Simulation summary

TiMo2Se6 (space group P3m1), Te substitutional on Se (site 6 of 6), 1 in 24 / r²SCAN+rVV10 / density of states within about 0.4 eV of the Fermi energy 0.199 states/eV per atom
Ta3Ti2VC6 (space group P-1) / DFT (LDA) / density of states within about 0.4 eV of the Fermi energy 0.360 states/eV per atom
1T-tantalum disulphide, I substitutional on S, 25% I / LAK / density of states within about 0.4 eV of the Fermi energy 0.503 states/eV per atom
LaCuAlSi2 (space group I-4m2) / DFT (LDA) / density of states within about 0.4 eV of the Fermi energy 0.387 states/eV per atom
TaNb2Mo3 (space group Cmm2) / r²SCAN+SOC / density of states within about 0.4 eV of the Fermi energy 0.710 states/eV per atom
Nb3O2N (space group P4/mmm) / DFT-r2SCAN / density of states within about 0.4 eV of the Fermi energy 0.213 states/eV per atom / mixing enthalpy with respect to Pm-3m NbO and Pm-3m NbN -113.8 meV/atom
MAX-phase V2GaC, Ag substitutional on Ga, 1 in 8 / DFT-r2SCAN / density of states within about 0.4 eV of the Fermi energy 0.571 states/eV per atom
RuTlTeO6 (space group P312), neutral O vacancy, 27-atom cell / DFT-HSE06 / density of states within about 0.4 eV of the Fermi energy 0.124 states/eV per atom / degree of spin polarisation around EF -57.39 % / total spin moment ms of the cell 5 μB / highest spin magnetic moment among all atomic sites 1.234 μB
ZrPdIn5 (space group P4/mmm), Ni substituting for Pd, 25% Ni / TM / density of states within about 0.4 eV of the Fermi energy 0.487 states/eV per atom
IrPtGe (space group F-43m) / DFT-PBEsol / density of states within about 0.4 eV of the Fermi energy 0.339 states/eV per atom
TaSn3S4Se4 (space group P2/m), neutral Se vacancy (next to 3 Sn), 24-atom cell / HSE06+D3(BJ) / density of states within about 0.4 eV of the Fermi energy 0.208 states/eV per atom
CsRbCd2Sb2 (space group P4mm), Si substituting for Sb (site 1 of 2), 1 in 8 / DFT-HSE06 / density of states within about 0.4 eV of the Fermi energy 0.163 states/eV per atom